Simulation summary

[r²SCAN+rVV10] Rh(111) with no preadsorbed species, gain peak (mostly the C-O stretch of CO bonded to Ni) in the infrared difference spectrum (after less before, reacting groups only, field normal to the surface, 20 cm-1 line width) of the step Ni(CO)4 → Ni(CO)3* + CO*, cell area 1.0 nm² (remark: not checked against measurements; the product may have lower forms): increase in infrared intensity per cell (equivalent single line of the same height) = 480 km/mol
[r²SCAN ΔSCF on r²SCAN+rVV10 geometries] bare TiN (100) substrate, surface Ti atom (bonded to 5 N, and to Cl of the adsorbate; 0.1 Å below the adsorbate-free surface's top heavy atom; one of 2 alike) beside reacted SiMe2Cl2 (split into C2H6ClSi (on Ti) and Cl (on Ti)), adsorbate coverage of 0.86 per nm² (remark: its lab check passed, but had no case like this; other products may be lower): Ti 2p3/2 binding energy shift relative to the substrate peak = 0.24 eV, initial-state component of the Ti 2p3/2 binding energy shift with respect to the substrate line = 0.35 eV, screening component of the substrate-referenced titanium 2p3/2 binding-energy shift = -0.11 eV
[GGA-PBEsol] Co substituting for Ru at the RuAl(110)/Ta-terminated WC-type TaN(0001) coincidence interface, Γ = 1/1.51 atoms/nm², 6:10 interface supercell, twisted by 24.7°, TaN lattice strained 1.6% and -0.5% (remark: the same calculation in r2SCAN missed its lab check; an idealized interface, with no sites tried inside the TaN; the conductor would break within itself first): Rice-Wang strengthening energy per solute atom (positive = strengthening, negative = embrittling), solute remaining on the RuAl surface = 0.16 eV
[harmonic transition-state theory on rev-vdW-DF2] reaction Al(EtCp)I2* → Al(EtCp)I* + I* on Al-terminated Ni2Al3(10-11) (remark: this method missed its lab check on barriers): log10 kb (s⁻¹ per site, unit coverages) at 300 °C = 9.9, log10 of the reactive uptake coefficient per gas-surface collision at T = 300 °C = 0.0
[GGA-PBEsol] Pd diffusion along the Rh(111)/Ti-terminated TiN(111) coincidence interface, 16:13 lattice match, 13.9° rotation, strains of -0.4% and -0.4% in TiN (remark: the same calculation in r2SCAN missed its lab check; an idealized interface; metastable, as the host can rebuild around the defect): segregation energy from the Rh lattice interior, most stable bulk site as reference (negative = stable segregation) = -0.19 eV
[GGA-PBEsol] one Ta adatom on the Cu(111) surface biaxially compressed by 1.5% (remark: not checked against measurements): lowest hopping diffusion barrier = 0.050 eV
[harmonic transition-state theory on rev-vdW-DF2] the reaction CoO(EtCp)* → CoO* + (EtCp)* on Co(0001) (remark: this method missed its lab check on barriers; the saddle has no imaginary mode on a rigid slab; the barrier may be far too high, as the path may not begin at the reactant's lowest pose): decadic logarithm of the forward rate coefficient in s⁻¹ at 200 °C = 4.0, decadic logarithm of the forward rate coefficient in s⁻¹ at 300 °C = 5.5, decadic logarithm of the forward rate coefficient in s⁻¹ at 400 °C = 6.5, log10 kb (s⁻¹ per site, unit coverages) at 300 °C = 9.0
[r²SCAN+rVV10] amorphous SiO2 surface carrying 4.1 × 10¹⁴ OH/cm², band of the symmetric Si-O stretch of O bonded to C and Si (mixed with the Si-C stretch of CH2 bonded to C and Si; one mode per cell) at the reacting site after the step O-H* + Si(nPr)(OMe)3 → O-Si(nPr)(OMe)2* + MeOH, cell area 1.5 nm² (remark: not checked against measurements; one small patch, and a learned potential made the glass; the product may have lower forms): IIR per cell (E ⊥ surface) = 56 km/mol
[ωB97M-V/SMD//B3LYP-D4] the aqueous oxidation of the Ge-Ge bond of Ge(OGeH3)(GeH3)2-GeH3 (a cluster model of germanium under its native oxide) by H2O2, 3 further explicit waters, etchant at 1 mol/L, one-step oxidation (remark: this method missed its lab check): relative electronic energy of the pre-reactive complex (separated reactants set to zero) = -46.8 kJ/mol, electronic energy of the transition state relative to the separated reactants (2 Ge-O bonds form, Ge-Ge breaks and O-O breaks) = 93.2 kJ/mol, electronic energy of the post-reactive complex measured from the reactants at infinite separation = -416.2 kJ/mol
[LAK on r²SCAN geometries] InGaZnO4 with an amorphous structure, Zn atom (with a share of the trapped electrons; neighbours O at 2.08, 2.08, 2.08 and 2.30 Å; nearest metal Zn at 2.53 Å; 1.79 Å from the defect) at an O vacancy with one H 3.5 Å away (charge -1; as H on metal; the missing O was bonded to 3 In and 1 Zn; the metals nearest to the vacant site are Zn at 1.5 Å, Zn at 1.7 Å, Zn at 1.8 Å, Zn at 2.4 Å and Zn at 3.2 Å) (remark: such values missed their lab check; a learned potential made the glass; metals trap two of the electrons, and in HSE06 such forms are almost never as stable as charge +1; includes a lasting rearrangement of the glass): ⁶⁷Zn NMR quadrupolar coupling parameter C_Q = 14.3 MHz, electric field gradient asymmetry parameter = 0.22
[r²SCAN] amorphous InGaO_x (In/Ga = 3/1), 13 O atoms (those within 4 Å of the defect) at an O vacancy (charge +2; the missing O was bonded to 3 In and 1 Ga; nearest metals In at 2.0 Å, In at 2.0 Å, Ga at 2.2 Å, In at 2.6 Å and Ga at 3.7 Å) (remark: not checked against measurements; a learned potential made the glass; without the cell's charged background, about 0.2 eV higher per unit of positive charge): mean O 1s binding energy shift in the initial-state approximation, relative to the same atoms without the defect = 0.12 eV
[LAK on r²SCAN geometries] amorphous phase of In-Ga-Zn-O with 2:3:1 cation stoichiometry, Ga atom (bonded to 4 O; 2.28 Å from the defect) at an O vacancy holding one H (charge -1; as H on metal; the missing O was bonded to 2 In and 1 Ga; nearest metals In at 1.6 Å, Ga at 2.4 Å, In at 2.4 Å, Ga at 2.8 Å and Zn at 3.1 Å) (remark: such values missed their lab check; a learned potential made the glass; metals trap two of the electrons, and in HSE06 such forms are almost never as stable as charge +1; the sign means little, as η is near 1): ⁷¹Ga C_Q = -11.1 MHz
[HSE06 on r²SCAN+rVV10 geometries] freestanding (100)-oriented nonpolar Pbcn Hf0.5Zr0.5O2 thin film with a thickness of 6 cation layers, Miller indices referred to a 4.9 × 5.7 × 5.2 Å cell, alternating Hf and Zr planes, 1 O replaced by NH per 30 Å² cell on each surface (remark: not checked against measurements; it may have no barrier to the lower form; sensitive to the arrangement of H; only metastable; the k-mesh can miss a band edge): EA (bulk band edge, mean of both faces) = 1.26 eV
[r²SCAN on HSE06 geometries] 4H-SiC, titanium–fluorine complex (Ti_Si–F_C), 4H polytype, charge 0, spin 1/2, on the hexagonal site of Si and the quasi-cubic site of C, about Cs symmetry, nucleus: C with 4 Si at 1.89 to 1.93 Å, 3.48 Å from the atom with the most spin, mean of 2 alike: integrated spin magnetization in the atom's Voronoi volume = 0.036 electrons
[r²SCAN ΔSCF on HSE06 geometries] Si4O5N2 on Si(001), O atom (bonded to 2 Si at 1.66 Å with an angle of 175°; 1.5 Å from the defect's centre; 2.6 Å into the amorphous Si4O5N2 from the interface) at an O vacancy with added F (charge -1; 2.1 Å into the amorphous Si4O5N2 from the interface) in a stack (remark: atoms' shifts narrowly missed their lab check; one small model of the interface): O 1s BE shift vs. the same atom without the defect = -0.43 eV
[optB88-vdW//rev-vdW-DF2] the reaction Ir(C2H4)2(acac)* → Ir(C2H4)2* + acac* on Ir(211) precovered with 2.2 Si per nm², 1.82 nm² cell, acac: acetylacetonate (remark: the same calculation in rev-vdW-DF2 missed its lab check on clean surfaces' barriers): transition-state energy relative to the gas-phase reactant = -3.04 eV
[r²SCAN] amorphous In-Ga oxide (In:Ga = 1:1), O atom (bonded to 3 Ga; 2.35 Å from the defect) at an O vacancy holding two H (charge 0; as two H on metals; the missing O was bonded to 2 In and 2 Ga; nearest metals Ga at 2.2 Å, Ga at 2.2 Å, In at 2.3 Å, In at 2.8 Å and In at 3.4 Å) (remark: not checked against measurements; a learned potential made the glass; with the core hole its sign may differ): O 1s XPS binding energy shift (initial-state approximation) referenced to the mean of all O sites in the defect-free film = 0.32 eV, ΔEB(O 1s, initial state) with respect to the same site in the defect-free cell = 0.16 eV
[B3LYP-D4/C-PCM] the first transition state in the aqueous cleavage of the Ge-Ge bond of Ge(GeH3)(OH)F-GeH3 (a cluster model of germanium) by HF2⁻, 3 further explicit waters, etchant at 1 mol/L, associative path; at this point: Ge-F forms and 2 H transfers (remark: the vibrations don't confirm a saddle): distance between the central Ge and the leaving Ge = 2.445 angstrom, imaginary-mode frequency νi (magnitude) = 13 cm-1, forming Ge–F bond distance = 2.752 angstrom, angle between the incoming and leaving groups at the reaction center = 75 degrees
[DD-PBE0 on HSE06 geometries] h-BN, boron vacancy (V_B), at the measured lattice, charge 0, spin 1/2, about C2v symmetry, nucleus: N with 3 B at 1.44 to 1.45 Å, 2.38 Å from the atom with the most spin, mean of 4 alike (remark: may be spin-contaminated; the sign means little, as η is near 1): e²Qq/h (¹⁴N) = -0.38 MHz
[r²SCAN-D4/SMD//B3LYP-D4] the aqueous cleavage of the Si-Si bond of Si(SiH3)F2-SiH3 (a cluster model of silicon) by F⁻, 2 further explicit waters, etchant at 1 mol/L, associative path (remark: this method missed its lab check; the change with temperature is unreliable): log10 k (Eyring, per bond, k in s⁻¹, 80 °C, 1 M etchant) = 4.1
[r²SCAN+rVV10] short-circuited bottom SrRuO3(001) (SrO-terminated) / tetragonal P4mm BaTiO3(001) / top Ag(001) capacitor, 17 cation planes ending in TiO2, cubic perovskite SrRuO3 and fcc Ag electrodes coherently matched to the film, abrupt single-domain model, P pointing from the top interface toward the bottom, plane 1 next to the top interface (remark: not checked against measurements): layer-resolved out-of-plane cation–anion polar shift (cation layer 13) = 0.15 angstrom, layer-resolved out-of-plane cation–anion polar shift (cation layer 14) = 0.13 angstrom, layer-resolved out-of-plane cation–anion polar shift (cation layer 15) = 0.15 angstrom, layer-resolved out-of-plane cation–anion polar shift (cation layer 16) = 0.14 angstrom, layer-resolved out-of-plane cation–anion polar shift (cation layer 17) = 0.11 angstrom
[BEEF-vdW + harmonic transition-state theory on rescaled rev-vdW-DF2 geometries and vibrations] H diffusion into the Mo(100) surface, surface-to-subsurface absorption (depth ≤2.15 Å) of the weakest-bound H from a 10.1 nm⁻² layer (8 per cell), most stable site to most stable site, other adatoms kept on the surface, no tunneling correction (remark: not checked against measurements; the saddle leads to a state with another adatom moved): log₁₀(k/s⁻¹) at 200 °C = 2.7, log₁₀(k/s⁻¹) at 300 °C = 4.5, log₁₀(k/s⁻¹) at 400 °C = 5.8
[harmonic transition-state theory on r²SCAN+rVV10//rev-vdW-DF2] the reaction AlH(CH3)2I* → AlH(CH3)2* + I* on Al/Cu-terminated θ-CuAl2(101) (remark: the same calculation in rev-vdW-DF2 missed its lab check on barriers; the barrier may be far too high, as the path may not begin at the reactant's lowest pose): log10 kb (s⁻¹ per site, unit coverages) at 300 °C = 7.7
[r²SCAN-D4//ωB97X-D3(BJ)] gas-phase ion-pair formation e⁻ + Sc(tBu)Cl2 → Sc(tBu)Cl⁺ + Cl⁻ + e⁻ (remark: not checked against measurements): minimum energy thermochemically required for the reaction at 0 K = 7.51 eV
[DD-r²SCAN] zinc-blende SiGe, vacancy–phosphorus complex (V_Ge–P_Si), atomically ordered alloy, net magnetization 1 μB/cell (q = 0), 0 μB/cell (q = -1) (remark: the same atoms are lower as another defect; a lower electronic state was found; such values missed their lab check): photoluminescence linewidth at 0 K for recombination of a conduction-band electron with the defect in charge state 0 = 0.07 eV, full width at half maximum of the emission band at 0 K for hole capture at charge -1 = 0.04 eV
[r²SCAN ΔSCF on r²SCAN+rVV10 geometries] (0001) face of beta-Si3N4 with surface densities of 6.0 nm⁻² F and 6.0 nm⁻² NH, Hf atom (bonded to 4 Cl, and to F of the surface) of intact adsorbed HfCl4, adsorbate coverage of 0.67 per nm² (remark: its lab check passed, but had no case like this; its calibration, in a metal, may not carry over; less sure for a transition metal in a compound): binding energy Eb of the hafnium 4f7/2 level with respect to the vacuum level of the surface without adsorbates (calibrated to one measured line) = 23.15 eV
[r²SCAN on r²SCAN+rVV10 geometries] hydroxylated anatase TiO2(001) at a terminal OH coverage of 4.7 nm⁻², Si atom (bonded to 3 H and N, and to O of the surface) of intact adsorbed trisilylamine, adsorbate coverage of 0.78 per nm² (remark: the real surface's full reconstruction is left out): Si Bader charge (ground state) = 2.84 e, net Bader charge of the core-ionized silicon atom, core-hole charge included = 2.29 e, core-hole-induced increase in the adsorbate's Bader electron count (overestimates CT) = 0.33
[ωB97M-V//ωB97X-D3(BJ)] gas-phase dissociation IrCp(vtms)(CO)⁺ → Ir(vtms)(CO)⁺ (rearranged) + Cp, vtms: vinyltrimethylsilane (remark: not checked against measurements): 0 K dissociation energy = 3.89 eV
[r²SCAN with a full core hole] amorphous phase of In-Ga-Zn-O with 4:1:1 cation stoichiometry, O atom (neighbours In at 2.23 Å (which has 6 O), In at 2.23 Å (6 O), In at 2.23 Å (6 O)), quenched structure 7, no defects, broadening of 1 eV, energy axis shifted so the ZnO peak matches experiment (remark: not checked against measurements; a learned potential made the glass): O K-edge σ_abs at peak 1 of 3 = 0.99 Mb, O K-edge absorption cross section at the 2nd of 3 peaks = 0.81 Mb, σ_abs at the 3rd of 3 O K-edge peaks = 0.67 Mb
[HSE] ZrSiO4 (I4_1/amd), nitrogen–lanthanum complex (N_O–La_Zr), global-minimum configuration found for each charge state (remark: the pair may not be bound; not checked against measurements): V_rel (q = -1, EF = VBM) = 20.0 Å3, V_rel (q = -1, EF = CBM) = 15.6 Å3
[LAK on r²SCAN geometries] In2O3 with an amorphous structure, O atom (bonded to 3 In; 3.66 Å from the defect) at an O vacancy with one H 2.5 Å away (charge -1; as H on metal; the missing O was bonded to 3 In; the metals nearest to the vacant site are In at 1.7 Å, In at 2.0 Å, In at 2.5 Å, In at 3.3 Å and In at 4.0 Å) (remark: such values missed their lab check; a learned potential made the glass; it may ionize in a larger cell; metals trap two of the electrons, and in HSE06 such forms are almost never as stable as charge +1): C_Q (e²qQ/h) of ¹⁷O = 4.00 MHz
[r²SCAN+rVV10] polar orthorhombic HfO2 (space group 29) with cation-site K at 6.25% and compensating O vacancies on 4.69% of the O sublattice, stress-free, one Hf30K2O61 SQS, monodomain, 1 = long axis, 3 = polarization direction with fluorite as the nonpolar reference (remark: not checked against measurements; the polar phase is strongly distorted): piezoelectric coefficient d33 = -1.8 pm/V, piezoelectric coefficient d31 = -0.9 pm/V, piezoelectric coefficient d32 = -2.4 pm/V, piezoelectric coefficient d15 = -0.3 pm/V, piezoelectric coefficient d24 = 6.3 pm/V, piezoelectric strain coefficient d33,f of a laterally clamped film, along c = -2.89 pm/V